First-principles data

Crystal & System & Functional & Remark & Result \\
\hline
β-Si$_{3}$N$_{4}$(0001) at a coverage of 6.0 F nm⁻² plus 6.0 NH nm⁻² & ligand transfer F* + SiHCl(CH3)2 → Cl* + SiHF(CH3)2, which hands Cl to a top Si atom (originally bonded to 3 N and 1 F), cell area 1.50 nm² & RPBE//r2SCAN+rVV10 & not checked against measurements & adsorption energy of the reactant in the initial state, negative when bound 0.32 eV; ΔE$_{rxn}$ (separated reactants → separated products) 0.37 eV; ΔE$_{rxn}$ (separated reactants → adsorbed products, before desorption) 0.59 eV; energy to desorb the gaseous product -0.23 eV \\
α-cristobalite SiO$_{2}$(101) with an F coverage of 4.9 nm⁻² & ligand transfer F* + SiF2Cl2 → Cl* + SiF3Cl, which hands Cl to a top Si atom (originally bonded to 3 O and 1 F), cell area 1.63 nm² & ωB97M-V//r2SCAN+rVV10 with a CCSD(T) cluster correction & not checked against measurements & adsorption energy of the reactant in the initial state, negative when bound -0.35 eV; ΔE$_{rxn}$ (separated reactants → separated products) -0.04 eV; ΔE$_{rxn}$ (separated reactants → adsorbed products, before desorption) -0.23 eV; energy to desorb the gaseous product 0.19 eV \\
Ge(111):F with one F per top Ge & etch step Cl2(g) → Cl (on a further Ge) + Cl (on a further Ge), with the surface's Ge-Ge and Ge-Ge parted, and Ge-F formed (the first reaction of Cl2 near the Ge-Ge back bond of (*Ge)GeF3; once the site has reacted with 2 F2), cell area 1.25 nm² & HSE06-D3(BJ)//r2SCAN+rVV10 & not checked against measurements; an adsorbed atom starts beneath the surface & adsorption energy of the reactant in the initial state, negative when bound -0.16 eV \\
bare (110) surface of GaAs & etch step *Ga + *AsH2 + HCl(g) → *Ga-Cl + AsH3(g) (HCl turning AsH2 into AsH3; once the site has reacted with 2 HCl), in-plane cell area of 1.35 nm² & r2SCAN+rVV10 & not checked against measurements & energy of adsorption before reaction (negative = favourable) -0.53 eV; ΔE (separated reactants → separated products) 0.66 eV; energy of reaction for the most favourable site examined, with reactants and products at infinite separation -0.56 eV; ΔE (separated reactants → adsorbed products) -0.20 eV \\
hydroxylated HfO$_{2}$ (monoclinic) (-111), 2.3 terminal + 2.3 bridging OH/nm^2 & reaction O-H* + VOCl3 → O-VOCl2* + HCl (first ligand exchange), surface supercell of 1.31 nm² & rev-vdW-DF2//r2SCAN+rVV10 & not checked against measurements & ΔE$_{ads}$ before reaction (negative if bound) -1.33 eV; ΔE$_{rxn}$ from the separated reactants to the separated products -0.76 eV; energy of reaction from isolated reactants to isolated products, at the best site identified -1.51 eV \\
Si(110), with one H on each top Si atom & etch step (*Si)(*SiH)2Si• + SF4(g) → (*Si)(*SiH)2SiF + SF3(g) (the dangling bond taking F from SF4), 1.25 nm² cell & HSE06-D3(BJ)//r2SCAN+rVV10 & not checked against measurements & energy of adsorption before reaction (negative = favourable) -0.31 eV \\
bixbyite-structure In$_{2}$O$_{3}$(111) surface hydroxylated with 3.4 bridge-bonded OH per nm² & reaction O-SnMe(NMe2)2* + H2O → O-SnMe(NMe2)(OH)* + HNMe2 (co-reactant's ligand exchange; following O-H* + SnMe(NMe2)3 → O-SnMe(NMe2)2* + HNMe2; the grafted Sn is bonded to one O of the surface), surface supercell of 1.78 nm² & HSE06-D3(BJ)//r2SCAN+rVV10 & not checked against measurements & ΔE$_{ads}$ before reaction (negative if bound) -0.92 eV; ΔE$_{rxn}$ from the separated reactants to the separated products -0.25 eV; ΔE$_{rxn}$ from the separated reactants to the adsorbed products, prior to desorption -0.64 eV; desorption energy of the volatile product 0.38 eV \\
unterminated a-Al$_{2}$O$_{3}$ slab & etch step NF3(g) → 2 F (each on 1 Al) + NF (on 2 Al and 2 O), with the surface's Al-O formed, and Al-O parted (NF3 breaking its N-F bond), in-plane cell area of 1.11 nm² & HSE06-D3(BJ)//r2SCAN+rVV10 & not checked against measurements; one patch of a glass that a learned potential made & energy of adsorption before reaction (negative = favourable) -0.42 eV; E(product) − E(separated reactants) -4.03 eV \\